DFT results

| crystal | space group | case | method | remark | result |
|---|---|---|---|---|---|
| isolated system of one neutral krypton atom and one neutral mercury atom | - | lowest state found, referenced to the free atoms | scalar-relativistic Hartree-Fock | not checked against measurements | interaction energy ΔE$_{int}$ at 0.8 Å 654.3 eV; interaction energy ΔE$_{int}$ at 0.9 Å 405.3 eV; interaction energy ΔE$_{int}$ at 1 Å 255.1 eV; interaction energy ΔE$_{int}$ at 1.1 Å 164.4 eV; interaction energy ΔE$_{int}$ at 1.2 Å 108.6 eV; interaction energy ΔE$_{int}$ at 1.3 Å 73.33 eV |
| aluminum at the Σ9 (114)[1$\bar{1}$0] symmetric tilt grain boundary in bcc molybdenum | - | segregation site: most open Mo, boundary area per solute atom = 0.84 nm² | r²SCAN | this method missed its lab check | segregation energy relative to a substitutional site in bulk Mo (negative = favorable segregation) -0.18 eV |
| amorphous In-Ga-Zn-O (In:Ga:Zn = 1:2:1) | - | O atom (bonded to 2 In and 2 Ga; 3.67 Å from the defect) at an O vacancy (charge 0; the missing O was bonded to 1 In, 1 Ga and 1 Zn; nearest metals Ga at 1.6 Å, Zn at 1.8 Å, In at 2.0 Å, Zn at 3.4 Å and Ga at 3.5 Å) | LAK on r²SCAN geometries | such values missed their lab check; a learned potential made the glass | nuclear quadrupole coupling constant C_Q of ¹⁷O 3.21 MHz |
| aqueous-phase hydrolytic Si–F bond scission facilitated by H$_3$PO$_4$ in the Si(SiH$_3$)$_3$–F cluster representing a halogen-etched Si surface | - | 3 additional explicit water molecules, 1 M etchant, direct pathway without adduct formation | B3LYP-D4/C-PCM | this method missed its lab check | rise in G at 25 °C evaluated between the same two points as the ωB97M-V barrier 77.7 kJ/mol |
| adsorbed WO(OH)Cl$_2$ + adsorbed H → adsorbed WOCl$_2$ + adsorbed H$_2$O on Si-terminated tetragonal WSi$_2$(112) | - | - | harmonic transition-state theory on r²SCAN+rVV10//rev-vdW-DF2 | the same calculation in rev-vdW-DF2 missed its lab check on barriers; the surface itself rearranges; the saddle is only one stage's, and another may be higher; DFT didn't follow the whole path | base-10 logarithm of the per-site forward rate constant in s⁻¹ at 200 °C and unit coverages -11.6; base-10 logarithm of the per-site forward rate constant in s⁻¹ at 300 °C and unit coverages -6.8; base-10 logarithm of the per-site forward rate constant in s⁻¹ at 400 °C and unit coverages -3.5 |
| CH$_2$CCH* → CH$_2$* + CHC* step on Si-terminated RhSi(011), MnP prototype, with b < a < c | - | - | harmonic transition-state theory on rev-vdW-DF2 | this method missed its lab check on barriers | log10 of the forward rate coefficient in s⁻¹ at 200 °C -2.6; log10 of the forward rate coefficient in s⁻¹ at 300 °C 0.2; log10 of the forward rate coefficient in s⁻¹ at 400 °C 2.2; log10 k$_b$ (s⁻¹ per site, unit coverages) at 300 °C 5.6 |
| gaseous CuCp(SMe2) | - | name: (cyclopentadienyl)(dimethyl sulfide)copper | ωB97M-V//ωB97X-D3(BJ) | not checked against measurements; the double hybrid and the other functionals disagree | vertical ionization energy 6.99 eV |
| disordered RuO$_2$ layer on Ru(0001), with 3.8 OH per nm² (a model of ruthenium's native oxide) | - | MoOF4 adsorbed, 1.57 nm² supercell | optB88-vdW//r²SCAN+rVV10 | not checked against measurements; a structure isn't fully relaxed; its electronic state is in doubt; one patch of a glass that a learned potential made; the reference surface relaxed to a lower form | molecular adsorption energy, E(surface + molecule) − E(surface) − E(molecule) -1.96 eV |
| Cd_Sn defect in a free-standing 1T-SnSe$_2$ monolayer | - | - | HSE06 | not checked against measurements | formation energy when neutral (from hcp Cd and α-Sn) 1.18 eV |
| alpha-quartz O$_2$Si | P3$_2$21 | complex of substitutional S on the O site and a F interstitial, charge state 0, C1 symmetry | PBEsol at r²SCAN's lattice | - | F–Si bond length at the defect 1.620 angstrom |
| aqueous reaction of [WOF$_5$]⁻ with H$_2$O to give [WOF$_5$(OH)]²⁻ and H⁺ | - | - | ωB97M-V/SMD//B3LYP-D4 with no outer waters and a literature proton hydration energy | this method missed its lab check; the method's mean absolute error on like measurements is 4.1 log units | −log K$_a$ at 25 °C 10.8; standard reaction free energy ΔG° at 25 °C 61.7 kJ/mol |
| otherwise H-covered Si(001) with a (2×1) reconstruction | - | reaction SiCl4(g) → SiCl3* + Cl* (dissociative adsorption) at the two atoms of one dimer (bare Si and bare Si), 2.36 nm² surface cell | r²SCAN+rVV10 | - | transition-state interatomic distance of the Si–Si bond made in the reaction 3.24 angstrom; transition-state interatomic distance of the Cl–Si bond made in the reaction 2.41 angstrom; transition-state interatomic distance of the Si–Cl bond broken in the reaction 2.16 angstrom; lower-bound estimate of the transition structure's imaginary frequency 123 cm⁻¹ |
| substitutional Si on an In site with added H near the amorphous Al$_2$O$_3$/amorphous In$_3$GaZn$_2$O$_8$ interface | - | 2.3 Å into the a-In$_3$GaZn$_2$O$_8$ from interface 1 | HISS | one site in one model; includes a wider rearrangement of the stack; not checked against measurements | E$_b$(H) at E$_F$ = E$_V$ of a-In$_3$GaZn$_2$O$_8$ (vs. free H atom, E$_b$ > 0 means bound) 6.16 eV; energy released on binding a free H atom, with the Fermi level at mid-gap of amorphous In$_3$GaZn$_2$O$_8$ 4.57 eV; energy required to remove the H atom to a free atom, with the Fermi level at the CBM of amorphous In$_3$GaZn$_2$O$_8$ 2.97 eV |
| InGaZnO$_4$ (amorphous, low density, 5.53 g/cm³) | - | Ga atom (bonded to 4 O; 3.17 Å from the defect) at an O vacancy holding two H (charge 0; as two H on metals; the missing O was bonded to 2 In and 1 Zn; nearest metals In at 2.0 Å, Zn at 2.1 Å, In at 2.1 Å, Zn at 3.6 Å and Zn at 3.6 Å) | r²SCAN | not checked against measurements; a learned potential made the glass; with the core hole its sign may differ | initial-state contribution to the Ga 1s binding energy shift from the average over Ga atoms in the defect-free film -0.28 eV; initial-state Ga 1s core-level shift (CLS) from the same atom's binding energy in the pristine structure 0.03 eV |
| a-Al$_2$O$_3$ with an OH site density of 7.2 sites/nm² | - | reaction O-H* + RuCp2 → O-Ru(C5H5)* + CpH (RuCp2 = bis(cyclopentadienyl)ruthenium), 1.11 nm² supercell | r²SCAN+rVV10 | this method missed its lab check on barriers; one patch of a glass that a learned potential made; the slab has a lower form | energy barrier with respect to the adsorbed state 2.14 eV; TS energy relative to separated reactants 1.24 eV |
| gaseous HfCl3(OCH2CF3) | - | - | PBE0-D3(BJ) | - | dipole moment 2.41 D; ε$_{HOMO}$ -9.43 eV; calculated E$_{LUMO}$ − E$_{HOMO}$ 7.88 eV; zero-point vibrational correction 134.0 kJ/mol; standard molar entropy at 298 K 492 J/(mol K); harmonic wavenumber of the strongest infrared band 1239 cm⁻¹ |